DFT results

With PBEsol, we obtain for the (11-20) facet of trigonal Cs2FeF6 [P-3m1] (12.2 Å slab) a largest atomic spin magnetic moment of 3.202 Bohr magnetons.
With HSE06, we obtain for Ba4AsP [P4/mmm] (remark: doubtful: it includes the strain energy of another functional's geometry) a formation energy per atom of -0.98 eV per atom.
Calculations on the (101) facet of tetragonal AuCu [I4_1/amd] (10.3 Å slab) with vdW-DF3-opt2 yield a near-Fermi-level density of states (DOS, window half-width ≈ 0.2 eV) of 0.310 states/eV per atom.
Calculations on hexagonal Y2LuScO6 [P-6m2] with r2SCAN yield a lattice parameter a of 3.612 angstrom and a c-axis lattice parameter of 12.45 angstrom.